Computed values

Q: What does BEEF-vdW give for P2 Si1 Ti1 in Pm, #6?
A: The electronic density of states near the Fermi level (within about 0.2 eV) is 0.066 states/eV per atom.

Q: What does PET-OMAD-S (machine-learned potential) give for As2 Ba1 Mg2 in Fddd, #70?
A: The atomic volume is 27 A^3/atom.

Q: What does HSE give for Au1 Cu1 Sn1 in Imm2, #44?
A: The electronic density of states near the Fermi level (within about 0.4 eV) is 0.249 states/eV per atom and the highest Gamma-point phonon wavenumber of the calculated cell is 179.8 cm⁻¹.

Task: estimate the r2SCAN+rVV10 result for CaF2-type NiSi2 (biaxially strained by +3.6% in the (111) plane, cell otherwise fixed).
Answer: ρ_0λ within the basal plane 12.42 10⁻¹⁶ Ω m², c-axis resistivity scaling figure of merit (ρ_0λ) 14.73 10⁻¹⁶ Ω m², E_strain 37.20 meV atom⁻¹ and average in-plane normal stress (+ tensile, − compressive) 11.51 GPa

Q: What does SevenNet-l3i5 (machine-learned potential) give for As1 Ga1 La2 Ni2 in P-6m2, #187?
A: The softest optical mode frequency at q = 0 (negative if unstable) is 45.92 cm⁻¹.

Task: estimate the HSE result for rock-salt MgSe in Fm-3m (-4.5% uniaxial strain along [111]).
Answer: calculated energy gap 2.3 eV
In experiments on unstrained MgSe (zincblende, F-43m), the band gap is 4.0 eV.

Q: What does HSE give for MnIn in P4/mmm (remark: doubtful)?
A: The softest optical mode frequency at q = 0 (negative if unstable) is 119.4 cm⁻¹.

Task: estimate the HSE result for Mo1 Zn3 in P4/mmm, #123.
Answer: calculated energy gap 0.0 eV

Task: estimate the r²SCAN result for Ca3 La2 in R-3m, #166.
Answer: softest optical mode frequency at q = 0 (negative if unstable) 32.21 cm⁻¹

Task: estimate the GGA-PBEsol result for Sc6Sn2O in Fm-3m.
Answer: softest optical mode frequency at q = 0 (negative if unstable) 101.7 cm⁻¹, e-ph coupling constant 0.725 and electron mean free path λ (300 K) 1.673 nm

Q: What does PET-MAD-S 1.6 (machine-learned potential) give for Fr4CuBr3 in Cmmm?
A: The bulk modulus B_0 is 11 GPa.

Q: What does HISS give for Ba3 La1 O4 in C2/m, #12?
A: The atomic volume is 20 A^3/atom.

Q: What does BEEF-vdW give for Cd1 F2 I2 Rb2 in I4/mmm, #139?
A: The enthalpy of formation is -2.0 eV per atom.

Q: What does r²SCAN give for Co4Al3Ge in P4/mmm?
A: The atomic volume is 11 A^3/atom.

Q: What does SevenNet-0 (machine-learned potential) give for C3 Mo1 Si2 in Imm2, #44?
A: The bulk modulus B_0 is 196 GPa.

Q: What does PET-OMat-S (machine-learned potential) give for Al1 Ga3 N3 Sb1 in Cm, #8 (biaxially strained by +2.4% in the (001) plane, cell otherwise fixed)?
A: The E_strain is 13.60 meV atom⁻¹ and the average in-plane normal stress (+ tensile, − compressive) is 5.721 GPa.

Task: estimate the r²SCAN result for Al3 N1 P2 in Imm2, #44.
Answer: softest optical mode frequency at q = 0 (negative if unstable) 159.8 cm⁻¹, direction-averaged lattice contribution to the thermal conductivity at 300 K 51.76 W m-1 K-1 and average lattice thermal conductivity of the isotopically pure crystal at 300 K 51.76 W m-1 K-1

Q: What does GGA-PBEsol give for Ca2PbTe3 in P-3m1?
A: The enthalpy of formation is -1.2 eV per atom.

Task: estimate the r2SCAN+D3(BJ) result for Ag1 As1 Sr4 in P2/m, #10 (with the lattice vectors of Ba4AgAs).
Answer: softest optical mode frequency at q = 0 (negative if unstable) 40.05 cm⁻¹

Task: estimate the CAM-B3LYP result for triclinic RuP4.
Answer: calculated energy gap 4.8 eV
In experiments on it, the band gap is 0.64 eV (h, triclinic, powder, 400 to 550 K, thermal gap, twice the resistivity activation energy, resistivity vs temperature).

Q: What does SevenNet-0 (machine-learned potential) give for Ba1 O2 Sn1 in Pmmn, #59?
A: The atomic volume is 26 A^3/atom.

Q: What does r2SCAN+rVV10 give for Hf1 Mg2 O8 Sn1 Zn2 in C2/m, #12?
A: The electron effective mass is 0.32 m₀.

Task: estimate the SevenNet-l3i5 (machine-learned potential) result for Cs1 F4 O2 Os1 Rb1 in Cm, #8.
Answer: modulus of rigidity (Hill average) 6.94 GPa, E_VRH 18.33 GPa, highest Gamma-point phonon wavenumber of the calculated cell 902.2 cm⁻¹, energy of mixing ΔE_mix (reference states: Rb2OsO2F4 and Cs2OsO2F4, both in space group C2/m) 4.565 meV atom⁻¹, isotropic Poisson ratio (VRH) 0.321 and v_L (polycrystal) 2.286 km s⁻¹

Q: What does PET-MAD-S 1.6 (machine-learned potential) give for Cd2 Mg3 S2 Te3 in R3m, #160 (+2% (0001) biaxial strain)?
A: The softest optical mode frequency at q = 0 (negative if unstable) is 23.15 cm⁻¹.